Simulation summary

According to PBE+U, CoSO4F (C2/c) has a cell length a of 6.859 Å, a unit cell dimension b of 7.857 Å, a c-axis length of 7.266 Å and a β (conventional cell) of 117.1 °.
At the PBE level, bixbyite In2O3 shows a cell length a of 10.30 Å, a ρ of 6.755 g/cc and an average nearest-neighbor distance of 2.170 Å. As measured, In2O3 (Ia-3) has a = 10.118 Å (bulk) and a density of 7.18 g/cm³ (bcc).
At the PBEsol level, monoclinic NaOH (P21/m) shows a cell length a of 3.407 Å, a unit cell dimension b of 3.371 Å, a c-axis length of 5.666 Å, a ρ of 2.137 g/cc, an average nearest-neighbor distance of 1.419 Å and a β (conventional cell) of 107.2 °. When NaOH (Cmcm) is measured, the density is 2.03 g/cm³.
According to PBEsol, In7P6As (R3m) (+1.6% biaxial strain in the (0001) plane) has a cell length a of 4.245 Å, a c-axis length of 70.96 Å, a ρ of 4.788 g/cc, an average nearest-neighbor distance of 2.557 Å, a shortest P–neighbor distance in the first coordination shell of 2.548 Å and a maximum distance from P to its first-shell neighbors of 2.579 Å.